## monoclinic HfO2 (P21/c), complex of substitutional Zr on the Hf site and substitutional F on the O site, minimum-energy configuration at every charge state
HSE06 results
remark: the supercell may bias an open shell's anisotropy; its two charges lie on unlike sites or axes; not checked against measurements
defect level E(+1/0) − Ev, hydrostatic strain with ΔV/V₀ = -1.5%: 5.245 eV
defect level E(+1/0) − Ev, hydrostatic strain with ΔV/V₀ = +1.5%: 5.155 eV
defect level E(+1/0) − Ev, (001) biaxial strain of -2%: 5.295 eV
defect level E(+1/0) − Ev, (001) biaxial strain of +2%: 5.118 eV
(+1/0) charge transition level above the VBM at -1% strain under uniaxial stress along [100]: 5.247 eV
(+1/0) charge transition level above the VBM at +1% strain under uniaxial stress along [100]: 5.134 eV